Calculated properties

CoSi$_2$(111) (bare, Si-Co-Si termination), reaction Hf(NMe2)4 → Hf(NMe2)3* + NMe2* (Hf(NMe2)4 = tetrakis(dimethylamido)hafnium) at a full inhibitor layer of butanethiol (bound by BuSH → C4H9S* + H*; 3.6 per nm²), less one molecule per cell,, 1.10 nm² of surface per supercell; r2SCAN+rVV10 (remark: an unconfirmed saddle); reacting Hf-N distance at the transition state: 3.29 Å; reacting Hf-Si distance at the transition state: 4.26 Å; reacting N-Si distance at the transition state: 1.80 Å
bare Ru(0001) surface, reaction Hf(NMe2)4 → Hf(NMe2)3* + NMe2* (Hf(NMe2)4 = tetrakis(dimethylamido)hafnium) at a full inhibitor layer of pentanenitrile (bound by BuCN → C5H8N* + ½ H2; 2.5 per nm²), 1.57 nm² of surface per supercell; r2SCAN+rVV10 (remark: an unconfirmed saddle; the inhibitors move aside, over an unknown barrier); reacting Hf-N distance at the transition state: 2.36 Å; reacting Hf-Ru distance at the transition state: 2.99 Å; reacting N-Ru distance at the transition state: 2.52 Å
amorphous Si3N4 with 4.3 NH2 and 4.3 NH per nm², reaction N-H* + HfCl4 → N-HfCl3* + HCl at a full inhibitor layer of pinacolborane (bound by HBpin + H* → BC6H12O2* + H2; 1.7 per nm²), less one molecule per cell,, 1.16 nm² cell; r2SCAN+rVV10 (remark: one patch of a glass that a learned potential made; the slab has a lower form); reacting Hf-N distance at the transition state: 2.14 Å; shorter active N-H distance in the transition state: 1.49 Å; TS N···H distance, longer reacting contact: 4.01 Å; reacting Hf-Cl distance at the transition state: 4.16 Å; reacting H-Cl distance at the transition state: 1.44 Å
bare W(110) surface, reaction [C5H8N]* + Hf(NMe2)4 → NMe2* + [C5H8N]Hf(NMe2)3* (Hf(NMe2)4 = tetrakis(dimethylamido)hafnium) at a full inhibitor layer of pentanenitrile (bound by BuCN → C5H8N* + ½ H2; 2.7 per nm²), 1.48 nm² of surface per supercell; r2SCAN+rVV10; shorter active Hf-N distance in the transition state: 2.37 Å; TS Hf···N distance, longer reacting contact: 2.73 Å; reacting N-W distance at the transition state: 2.38 Å
amorphous Al$_2$O$_3$ bearing 7.2 fluorine atoms per square nanometer, reaction [C5H15NSi]* + HfCl4 → [C5H15NSi]·HfCl4 at a full inhibitor layer of (dimethylamino)trimethylsilane (bound by SiMe3(NMe2) → SiMe3(NMe2)*; 0.9 per nm²), 1.11 nm² of surface per supercell; r2SCAN+rVV10 (remark: one patch of a glass that a learned potential made; the slab has a lower form); reacting Hf-N distance at the transition state: 4.02 Å; reacting N-Al distance at the transition state: 4.07 Å
amorphous HfO$_2$ surface with an OH density of 6.7 nm⁻², reaction [C6H6N]* + HfCpCl3 → Cl* + [C6H6N]Hf(C5H5)Cl2 (HfCpCl3 = trichloro(cyclopentadienyl)hafnium) at a full inhibitor layer of aniline (bound by aniline + OH* → C6H6N* + H2O; 4.2 per nm²), 1.19 nm² of surface per supercell; r2SCAN+rVV10 (remark: one patch of a glass that a learned potential made); shorter active Hf-N distance in the transition state: 2.26 Å; TS Hf···N distance, longer reacting contact: 3.13 Å; shorter active Cl-Hf distance in the transition state: 2.62 Å; TS Cl···Hf distance, longer reacting contact: 2.76 Å
bare NiSi(010) slab cut from the Pnma cell with b as its shortest edge, reaction Hf(NMe2)4 → Hf(NMe2)3* + NMe2* (Hf(NMe2)4 = tetrakis(dimethylamido)hafnium) at a full inhibitor layer of aniline (bound by aniline → C6H6N* + H*; 2.7 per nm²), less one molecule per cell,, 1.13 nm² of surface per supercell; r2SCAN+rVV10 (remark: an unconfirmed saddle; the slab has a lower form); reacting Hf-N distance at the transition state: 2.21 Å; reacting Hf-Si distance at the transition state: 3.36 Å; reacting N-Si distance at the transition state: 2.51 Å